Q: What does scalar-relativistic CCSD(T) give for the Al–Y pair (neutral atoms, isolated) (lowest state found, impact parameter b = 0, vs. Ecm) (remark: not checked against measurements)?
A: The r_min(E = 1000 eV) is 0.507 Å and the r_min(E = 3000 eV) is 0.332 Å.

Q: What does HISS give for Nb on Hf's site next to a vacancy of O in monoclinic HfO2 (P21/c) (on the O site with 4 Hf neighbours at a mean 2.20 Å, net spin 0 μB at charge +1 and 1 μB at charge 0) (remark: such values missed their lab check)?
A: The emission FWHM at 0 K for electron capture in charge state +1 is 0.51 eV.

Task: estimate the PW6B95-D3(BJ)//ωB97X-D3(BJ) result for the gas-phase protolysis RuCp2 + N2H4 → Ru(NH2NH)Cp + CpH (remark: the same calculation in ωB97M-V missed its lab check on activation energies; the saddle lies below the separated products; part of the path wasn't followed, so the barrier may be higher).
Answer: enthalpy of the singlet transition state relative to the separated reactants at 298 K 196.7 kJ/mol

Q: What does HSE06 hybrid DFT give for a nearest-neighbor As_Si–V_C pair in 4H-carborundum (4H polytype, charge +2, spin 1/2, on the hexagonal site of C and the hexagonal site of Si, about C3v symmetry, nucleus: Si with 4 C at 1.88 to 1.91 Å, 6.16 Å from the atom with the most spin, mean of 3 alike)?
A: The local spin population from Voronoi analysis is 0.008 electrons, the atomic s spin population ρs (PAW sphere) is 0.001 electrons, the spin-up minus spin-down p occupation in the atom's PAW sphere is 0.002 electrons and the integrated d spin density inside the atomic PAW sphere is 0.002 electrons.

Q: What does ωB97M-V//ωB97X-D3(BJ) give for the gas-phase dissociation FeI⁻ → Fe⁻ + I (remark: not checked against measurements; includes a large, rough spin-orbit shift)?
A: The dissociation energy at 0 K is 3.74 eV.

Q: What does ωB97M-V without VV10//ωB97X-D3(BJ) give for gaseous CH4 (name: methane)?
A: The permanent electric dipole moment is 0.00 D and the rotationally averaged electronic polarisability in the static limit is 2.50 Å3.

Task: estimate the HSE06-D3(BJ)//r2SCAN+rVV10 result for the etch step (*O)3Si(CH3) + H2O(g) → (*O)3Si(OH) + CH4(g) (H2O replacing CH3) on a-SiO2 with a surface Si-CH3 concentration of 4.1 × 10¹⁴ cm⁻² (scission of the 1.84 Å bond at the Si with starting bonds Si-O 1.61, 1.64, 1.66 Å and Si-C 1.84 Å, in-plane cell area 1.45 nm²) (remark: not checked against measurements; may include the release of crowding strain; one patch of a glass that a learned potential made; one site of one small amorphous model).
Answer: ΣE(isolated products) − ΣE(isolated reactants) -1.13 eV, relative energy of the adsorbed product state (separated reactants = 0) -1.27 eV and desorption energy of the gas-phase product 0.13 eV

Task: estimate the harmonic transition-state theory on RPBE//rev-vdW-DF2 result for the reaction RuH2(PF3)* → RuH(PF3)* + H* on Ru/Si-terminated CsCl-type RuSi(110).
Answer: lg(k_fwd/s⁻¹) at 200 °C 7.3, lg(k_fwd/s⁻¹) at 300 °C 8.3, lg(k_fwd/s⁻¹) at 400 °C 9.0 and common logarithm of the rate constant of the back reaction in s⁻¹ per site, at 300 °C and unit coverages 10.0

Task: estimate the HSE06 hybrid DFT result for a Ni_i center in cuprite red copper oxide (remark: a lower state may be missing; a further charge may be stable; this method missed its lab check).
Answer: maximum stable charge state, q_max 1 e and minimum stable charge state 0.00 e

Task: estimate the PBEsol ΔSCF on HSE06 geometries result for an O atom (bonded to 3 Al at 1.78 to 1.82 Å; 0.4 Å into the amorphous Al2O3 from the interface) in a stack of amorphous Si3N4 capped with amorphous Al2O3 (remark: atoms' shifts narrowly missed their lab check; one small model of the interface).
Answer: O 1s binding energy shift relative to the average inside the amorphous Al2O3 -0.20 eV, initial-state contribution to the O 1s core-level shift relative to the mean line inside the amorphous Al2O3 -0.05 eV and O 1s binding-energy shift due to final-state effects (reference: average line inside the amorphous Al2O3 film) -0.15 eV

Q: What does PBEsol + a Boltzmann size-effect model give for cubic Sn3Y (no grain boundaries, completely diffuse surface scattering, orientation average) (remark: not checked against measurements; its bulk resistivity comes from a calculation that missed its lab check; the phonons aren't converged)?
A: The resistivity at 295 K for a film thickness of 5 nm is 30.2 micro-ohm cm, the resistivity at 295 K for a film thickness of 10 nm is 25.6 micro-ohm cm, the resistivity at 295 K for a film thickness of 20 nm is 23.3 micro-ohm cm and the resistivity at 295 K for a film thickness of 50 nm is 22.1 micro-ohm cm.

Task: estimate the DFT-LDA result for co-substituted antipolar Pbca-HfO2 with Al at a cation fraction of 12.5% and F at an anion fraction of 6.25% (fully relaxed, single Hf28Al4O60F4 SQS) (remark: not checked against measurements; a more distorted form of the stress-free polar phase is lower).
Answer: total energy difference with respect to the polar Pca2_1 polymorph -5.9 meV per formula unit

Task: estimate the rev-vdW-DF2 with HSE06 band edges result for a K_i center in α-gallium sesquioxide (Δμi = 0 for all elements, relative to the elemental phases) (remark: a lower state may be missing; not checked against measurements).
Answer: formation energy for EF in the middle of the band gap 4.80 eV and preferred defect charge q with the electron chemical potential at mid-gap 1 e

Q: What does r2SCAN+rVV10 give for a free-standing (111) slab of polar orthorhombic (Pca21) ZrO2 with 4 cation layers (c as the polar axis, unpassivated) (remark: not checked against measurements; includes the effect of the field from its faces' net charge)?
A: The slab energy in excess of the bulk crystal divided by the total area of both surfaces is 1.556 J/m2 and the energy above the bulk monoclinic (P21/c) polymorph is 590.4 meV per cation.

Q: What does HSE06 (partly with r2SCAN force constants) + T-matrix and Boltzmann transport give for a Be_Al center in α-aluminum(III) oxide (charge state +3, off-center Be, free-carrier scattering neglected, defect concentration 1×10²⁰ cm⁻³) (remark: the same calculation in r2SCAN missed its lab check on dopants that give free carriers; the defect's scattering is probably a little low)?
A: The κL (⊥ c, 300 K) is 27.4 W/m·K and the c-axis lattice thermal conductivity κL at 300 K is 28.7 W/m·K.

Task: estimate the r2SCAN meta-GGA result for an O atom (bonded to 3 In; 2.21 Å from the defect) at interstitial H (charge +1; as a hydroxyl; nearest metals Zn at 2.4 Å, In at 2.6 Å, In at 2.7 Å, In at 2.8 Å and In at 2.8 Å) in InGaZnO4 quenched into the amorphous state at 3 K ps⁻¹ (remark: not checked against measurements; a learned potential made the glass; without the cell's charged background, about 0.2 eV higher per unit of positive charge; with the core hole its sign may differ).
Answer: initial-state contribution to the O 1s binding energy shift from the average over O atoms in the defect-free film -0.53 eV and O 1s binding energy shift without final-state effects, relative to the same atom in the absence of the defect -0.02 eV

Task: estimate the transition-state theory on rev-vdW-DF2//r2SCAN+rVV10 (no better than guessing on published processes) result for the initial uptake of Hf(NO3)4 with no inhibitor on bare Cu(111) versus amorphous TiO2 with 4.1 OH per nm² (precursor at 10 Pa) (remark: this method missed its lab check on sticking probabilities; first steps on ideal surfaces, not a film's selectivity; one patch of a glass that a learned potential made; this approach missed its lab check on selectivity; uptake on Cu(111) may be too high).
Answer: log10[uptake rate on Cu(111) / uptake rate on TiO2] at 150 °C 0.6, log10[uptake rate on Cu(111) / uptake rate on TiO2] at 250 °C 1.0 and log10[uptake rate on Cu(111) / uptake rate on TiO2] at 350 °C 1.6

Q: What does ωB97M-V/SMD//B3LYP-D4 with 12 explicit outer waters give for the aqueous equilibrium [Ca(NH3)(H2O)7]²⁺ ⇌ [Ca(NH3)(OH)(H2O)5]⁺ + H2O + H⁺ (remark: this method missed its lab check; the method's mean absolute error on like measurements is 1.6 log units)?
A: The pKa value at 25 °C is 12.2 and the standard Gibbs energy of reaction (ΔrG°) at 25 °C is 69.6 kJ/mol.

Q: What does ωB97X-D3(BJ) give for gaseous SiH3⁻ (singlet, anion of: silyl radical)?
A: The central atom–ligand distance d(Si–H) is 1.540 Å and the bond angle ∠(H–Si–H) is 95 deg.

Q: What does r2SCAN-D4//ωB97X-D3(BJ) give for the gas-phase dissociation CoCp(CO)2 → Co(CO)2 + Cp (remark: not checked against measurements)?
A: The 0 K bond dissociation energy is 3.78 eV.

Task: estimate the HSE06 on r2SCAN geometries result for an O atom (bonded to 3 In and 1 Ga at 1.96 to 2.27 Å) in amorphous In-Ga oxide (In:Ga = 2:1) (defect-free, quenched sample 2) (remark: such values missed their lab check; a learned potential made the glass).
Answer: C_Q(¹⁷O) -2.51 MHz

Task: estimate the r2SCAN with spin–orbit coupling + Boltzmann transport with a constant mean free path result for β-Ta2H (C222) (r2SCAN structure, axes a < b < c) (remark: the same calculation in r2SCAN missed its lab check).
Answer: ordinary low-field Hall coefficient RH for B ∥ a at 295 K (negative for electrons) 2.94 ×10⁻¹⁰ m³/C, ordinary low-field Hall coefficient RH for B ∥ b at 295 K (negative for electrons) 1.53 ×10⁻¹⁰ m³/C, initial slope dρ_H/dB of the ordinary Hall resistivity at 295 K for B ∥ c (negative if electron-like) 1.04 ×10⁻¹⁰ m³/C and ordinary Hall effect (OHE) coefficient averaged over orientations at 295 K (weak field, negative for electrons) 1.84 ×10⁻¹⁰ m³/C

Q: What does harmonic transition-state theory on RPBE//rev-vdW-DF2 give for the reaction Ru(cymene)(chd)* → Ru(cyclo[C(C(CH3)2)CHCHC(CH3)CHCH])(chd)* + H* on Ru(0001) precovered with 3.8 NH per nm² (1.59 nm² cell, chd: 1,3-cyclohexadiene, cymene: p-cymene) (remark: the barrier may be too high, as the path starts above the reactants' lowest state; may be too fast, as any rise to the separated fragments isn't counted; the reactant is unbound in this method, so this means little)?
A: The lg(k_fwd/s⁻¹) at 200 °C is -6.8, the lg(k_fwd/s⁻¹) at 300 °C is -3.3 and the lg(k_fwd/s⁻¹) at 400 °C is -0.9.

Q: What does r2SCAN on r2SCAN+rVV10 geometries give for the reaction Si-O + HF → Si-F + H-O of one molecule with one Si-O bond in amorphous SiOCN with 11% H (modelled as Si40O40N18C10H14) (at one 1.66 Å bond picked as typical, with the attacked Si bonded to 2 O, 1 N and 1 C, and the leaving O to 2 Si at an angle of 120° to the bond) (remark: the same calculation in r2SCAN+rVV10 missed its lab check on reaction energies; the glass is a bond-switching model; the attacked bond doesn't fully break)?
A: The reaction energy relative to the gas-phase molecule and the pristine glass (negative = exothermic) is 0.50 eV.